Crystal	Symmetry	System	Theory	Remark	b-axis lattice thermal conductivity at 300 K (machine-learned interatomic potential, phonon BTE) [W/m-K]	c-axis lattice thermal conductivity at 300 K from the Boltzmann transport equation with a machine-learned potential [W/m-K]
orthorhombic BeFe2O4 (beryllium ferrite)	Pnma	temperature: 300	Boltzmann equation in PET-OMat, on a structure that the potential relaxed and DFT didn't	without scattering by spins	10.84	12.87
Ba2GeSe	Cmcm	temperature: 300	Boltzmann equation in PET-MAD, on a structure that the potential relaxed and DFT didn't	without scattering by electrons; metallic, and in good metals electrons carry most of the heat; the lattice part leaves out scattering by electrons, so may be too high	1.63	3.29